- Ni₃Mo₂O₈(TeO₃) in C2/m: r2SCAN+U vibrational contribution to the free energy at 50 K 70 meV/atom, vibrational contribution to the free energy at 100 K 69 meV/atom, vibrational contribution to the free energy at 200 K 60 meV/atom, vibrational contribution to the free energy at 298 K 44 meV/atom, vibrational contribution to the free energy at 600 K -40 meV/atom, vibrational contribution to the free energy at 1000 K -207 meV/atom